Simulation summary

aqueous species MoCl5(H2O)⁻, octahedral structure, 2S + 1 = 3 by ωB97M-V/SMD//B3LYP-D4 with no outer waters => IAO net charge q(Mo) 1.25 e, ⟨q_IAO⟩ of the Cl ligands -0.48 e, net IAO charge on the coordinated water molecule 0.18 e, intrinsic atomic orbital (IAO) charge of the most positive hydrogen 0.440 e, integrated spin density on Mo 1.84
5-layer stack of WS2 in AbA CaC AbA CaC AcA stacking, stacking notation starts at the bottom, capitals mark anions by DFT-LDA (remark: not checked against measurements) => calculated band gap 0.9 eV